DFT results

Calculations on the elementary step RuO2* + * → RuO* + O* on Ru(10-15) with rev-vdW-DF2 (remark: this method missed its lab check) yield an ETS − EIS, with the adsorbed reactant as initial state of 0.34 eV and an apparent activation barrier, referenced to the gas-phase reactant of -6.22 eV.
Calculations on the reaction HF* → F* + H* on Ir(211) precovered with 14.6 F per nm² (1.09 nm² cell) with r²SCAN+rVV10//rev-vdW-DF2 (remark: the same calculation in rev-vdW-DF2 missed its lab check on clean surfaces' barriers; an adsorbed state may be short-lived; the layer has a lower arrangement that the search missed; the layer rearranges into a higher form than its reference, and a lower one may exist; only an estimate, as no saddle converged) yield an ETS − EIS, with the adsorbed reactant as initial state of 1.29 eV.
With r²SCAN+rVV10//rev-vdW-DF2, we obtain for Mo(acac)2* → Mo(CH3C(O)CC(CH3)O)(acac)* + H* on Mo(110) (acac: acetylacetonate) (remark: the same calculation in rev-vdW-DF2 missed its lab check) an ETS − EIS, with the adsorbed reactant as initial state of 1.31 eV.
With rev-vdW-DF2, we obtain for the dissociation of adsorbed SiCl3CH2CHCH2 into adsorbed CH2CHCH2 and SiCl3 on the Si-terminated CoSi2(111) surface (remark: this method missed its lab check) an ETS − EIS, with the adsorbed reactant as initial state of 1.43 eV and an apparent activation barrier, referenced to the gas-phase reactant of 0.77 eV.
Calculations on the reaction H2O* → OH* + H* on Al/Co-terminated CoAl(110) with RPBE//rev-vdW-DF2 yield an ETS − EIS, with the adsorbed reactant as initial state of 0.61 eV and an apparent activation barrier, referenced to the gas-phase reactant of 0.49 eV.
With r²SCAN+rVV10//rev-vdW-DF2, we obtain for the reaction Cu(cyclo[CCH2CH2CHCHCH2CH2CH])* → Cu* + cyclo[CCH2CH2CHCHCH2CH2CH]* on Al-terminated θ-CuAl2(001) (remark: the same calculation in rev-vdW-DF2 missed its lab check; the surface itself rearranges; the saddle has no imaginary mode on a rigid slab) an ETS − EIS, with the adsorbed reactant as initial state of 0.67 eV.
With rev-vdW-DF2, we obtain for the reaction Al(CH3CH(CH2)CH3)2(CH3CH(CH3)O)* → Al(CH3CH(CH2)CH3)2* + CH3CH(CH3)O* on Al-terminated Al3Ti(110) (remark: this method missed its lab check) an ETS − EIS, with the adsorbed reactant as initial state of 0.67 eV and an apparent activation barrier, referenced to the gas-phase reactant of -1.32 eV.
Calculations on the elementary step CH3N(CH2)NH2* + * → CH3N(CH)NH2* + H* on Rh(111) with optB88-vdW//rev-vdW-DF2 (remark: the same calculation in rev-vdW-DF2 missed its lab check) yield an ETS − EIS, with the adsorbed reactant as initial state of 0.72 eV.
Calculations on the reaction Al(iPr-amd)(CH3)2* → Al(CH3)2* + iPr-amd* on Cu(111) (iPr-amd: N,N'-diisopropylacetamidinate) with optB88-vdW//rev-vdW-DF2 (remark: the same calculation in rev-vdW-DF2 missed its lab check) yield an ETS − EIS, with the adsorbed reactant as initial state of 0.94 eV and an apparent activation barrier, referenced to the gas-phase reactant of -0.24 eV.
Calculations on the reaction N2H4* → NH2NH* + H* on N/Ti-terminated TiN(100) with r²SCAN+rVV10//rev-vdW-DF2 (remark: the same calculation in rev-vdW-DF2 missed its lab check) yield an ETS − EIS, with the adsorbed reactant as initial state of 0.67 eV and an apparent activation barrier, referenced to the gas-phase reactant of -0.52 eV.
With r²SCAN+rVV10//rev-vdW-DF2, we obtain for surface decomposition of CH4* to CH3* + H* on the Si termination of NiSi2(111) (remark: the same calculation in rev-vdW-DF2 missed its lab check) an ETS − EIS, with the adsorbed reactant as initial state of 1.58 eV and an apparent activation barrier, referenced to the gas-phase reactant of 1.46 eV.
With r²SCAN+rVV10//rev-vdW-DF2, we obtain for the elementary step AlClI3* → AlI3* + Cl* at the Al/Rh-terminated (110) surface of RhAl (remark: the same calculation in rev-vdW-DF2 missed its lab check; only an estimate, as no saddle converged; further bonds break past the saddle) an ETS − EIS, with the adsorbed reactant as initial state of 0.61 eV.
Calculations on the dissociation of SiHN(CH3)2* into SiN(CH3)2* and H* on Si-terminated hexagonal MoSi2(10-11) with r²SCAN+rVV10//rev-vdW-DF2 (remark: the same calculation in rev-vdW-DF2 missed its lab check) yield an ETS − EIS, with the adsorbed reactant as initial state of 0.99 eV.
With r²SCAN+rVV10//rev-vdW-DF2, we obtain for surface decomposition of MoO2Br2* to MoO2Br* + Br* on the Si termination of Mo3Si(110) (remark: the same calculation in rev-vdW-DF2 missed its lab check; it probably has a faster way to split) an ETS − EIS, with the adsorbed reactant as initial state of 0.57 eV and an apparent activation barrier, referenced to the gas-phase reactant of -3.05 eV.
With r²SCAN+rVV10//rev-vdW-DF2, we obtain for the reaction COH* → OH* + C* on Ni/Si-terminated NiSi(010) (axes b < a < c) (remark: the same calculation in rev-vdW-DF2 missed its lab check) an ETS − EIS, with the adsorbed reactant as initial state of 0.36 eV.
Calculations on the reaction CH3C* → CH3* + C* on Si-terminated TiSi(210) (axes b < c < a) with RPBE//rev-vdW-DF2 yield an ETS − EIS, with the adsorbed reactant as initial state of 2.08 eV.
Calculations on the reaction MoO* → Mo* + O* on Mo/N-terminated β-Mo2N(001) with optB88-vdW//rev-vdW-DF2 (remark: the same calculation in rev-vdW-DF2 missed its lab check; the saddle has no imaginary mode on a rigid slab) yield an ETS − EIS, with the adsorbed reactant as initial state of 1.13 eV.
With optB88-vdW//rev-vdW-DF2, we obtain for the reaction SiIN(CH3)2* → N(CH3)2* + SiI* on Si/Ti-terminated C54-TiSi2(131) (axes a < b < c) (remark: the same calculation in rev-vdW-DF2 missed its lab check; a bond is so stretched that an adsorbate may be little more than its pieces; the barrier may be far too high, as the path may not begin at the reactant's lowest pose) an ETS − EIS, with the adsorbed reactant as initial state of 1.75 eV.
With optB88-vdW//rev-vdW-DF2, we obtain for hydrogen transfer from CH3CHCH* to the Sc/Si-terminated ScSi(010) surface (c < a < b axis convention) to give CH3CCH* and H* (remark: the same calculation in rev-vdW-DF2 missed its lab check; the program warned about an electronic state) an ETS − EIS, with the adsorbed reactant as initial state of 1.21 eV.
With rev-vdW-DF2, we obtain for the reaction Ru(Me-amd)* → Ru(CH3NC(CH3)NCH2)* + H* on Al-terminated RuAl(100) (Me-amd: N,N'-dimethylacetamidinate) (remark: this method missed its lab check; the barrier may be too low, as DFT didn't follow the whole path) an ETS − EIS, with the adsorbed reactant as initial state of 0.94 eV.
Calculations on the decomposition of adsorbed SiH3N(C(CH3)(NCH3))(CH3) to adsorbed Me-amd and SiH3 on Ni-terminated δ-phase Ni2Si(100) (lattice parameters b < a < c) (Me-amd: N,N'-dimethylacetamidinate) with r²SCAN+rVV10//rev-vdW-DF2 (remark: the same calculation in rev-vdW-DF2 missed its lab check; it probably has a faster way to split; only an estimate, as no saddle converged) yield an ETS − EIS, with the adsorbed reactant as initial state of 0.85 eV and an apparent activation barrier, referenced to the gas-phase reactant of -2.38 eV.
With r²SCAN+rVV10//rev-vdW-DF2, we obtain for the reaction C2H6* → C2H5* + H* on Si-terminated PtSi(011) (axes b < a < c) (remark: the same calculation in rev-vdW-DF2 missed its lab check) an ETS − EIS, with the adsorbed reactant as initial state of 1.04 eV and an apparent activation barrier, referenced to the gas-phase reactant of 0.78 eV.
Calculations on the dissociation of adsorbed Al(CH3O)(CH3)2 into adsorbed Al(CH3O)(CH3) and CH3 on the Al-terminated Al3Ta(110) surface with RPBE//rev-vdW-DF2 (remark: only an estimate, as no saddle converged) yield an ETS − EIS, with the adsorbed reactant as initial state of 0.09 eV and an apparent activation barrier, referenced to the gas-phase reactant of -0.91 eV.
Calculations on the elementary step CH3C(O)N* + * → CH3CO* + N* on Ni(111) with rev-vdW-DF2 (remark: this method missed its lab check) yield an ETS − EIS, with the adsorbed reactant as initial state of 0.99 eV.
Calculations on the elementary step *SiO → *O + *Si on W(110) with r²SCAN+rVV10//rev-vdW-DF2 (remark: the same calculation in rev-vdW-DF2 missed its lab check) yield an ETS − EIS, with the adsorbed reactant as initial state of 0.09 eV and an apparent activation barrier, referenced to the gas-phase reactant of -3.84 eV.
With RPBE//rev-vdW-DF2, we obtain for the dissociation of adsorbed Al(C2H5)(acac) into adsorbed Al(C2H5) and adsorbed acac on Al/Ir-terminated IrAl(110) (acac: acetylacetonate) (remark: the saddle has no imaginary mode on a rigid slab; the surface itself rearranges; a much lower path may exist) an ETS − EIS, with the adsorbed reactant as initial state of 1.28 eV.